We ran r²SCAN on a (111)-oriented surface of Nb3Al2N [P4132, cubic] and found that its surface energy is 2.30 J/m².
When a (112)-oriented surface of LiTlCdSe3 [Cm, monoclinic] is calculated with r2SCAN+rVV10, the surface energy is 0.49 J/m².
We ran r²SCAN on a (041)-oriented surface of Fe2CoSn3 [Cmmm, orthorhombic] and found that its surface energy is 1.05 J/m².
When a (001)-oriented surface of inverse spinel MgGa2O4 [P4122, tetragonal] is calculated with r²SCAN (remark: may be polar), the surface energy is 2.25 J/m².
We ran r²SCAN on a (110)-oriented surface of MnCd [Pm-3m, cubic] and found that its surface energy is 1.05 J/m².
We ran r²SCAN on the (101) surface of MnPd12Bi3 [P4/mmm] and found that its surface energy is 1.37 J/m².
When a (21-2)-oriented surface of PS2 [P21, monoclinic] is calculated with r2SCAN+rVV10, the surface energy is 0.18 J/m².
We ran r²SCAN on a (110)-oriented surface of Sc4Te3 [I-43d, cubic] and found that its surface energy is 0.92 J/m².
We ran r²SCAN on a (11-21)-oriented surface of beta-WSi2 and found that its surface energy is 2.05 J/m².
When a (210)-oriented surface of NbAl2 [Pnma, orthorhombic] is calculated with r²SCAN, the surface energy is 1.82 J/m².
We ran r2SCAN+rVV10 on the (10-1) surface of Cu2ZnGeTe2S2 [P1] and found that its surface energy is 0.55 J/m².
We ran r²SCAN on a (110)-oriented surface of Zr2Cd [I4/mmm, tetragonal] and found that its surface energy is 1.64 J/m².